hydroxylated monoclinic HfO2(-111), with 2.3 terminal OH and 2.3 bridging OH per nm², surface O atom (bonded to Hf, and to V of the adsorbate; accepting an H bond from O; level with the adsorbate-free surface's top heavy atom) beside the adsorbed product of the step O-H* + VO(OiPr)3 → O-VO(OiPr)2* + iPrOH, coverage 0.76 per nm² | PBEsol ΔSCF on r2SCAN+rVV10 geometries (remark: its lab check passed, but had no case like this; the product may have lower forms) | O 1s core-level binding energy (CLBE, from the surface's pre-adsorption vacuum level, aligned to one measured peak): 535.51 eV | oxygen 1s core-electron binding energy shift (ΔCEBE) from the same level in the substrate: 0.17 eV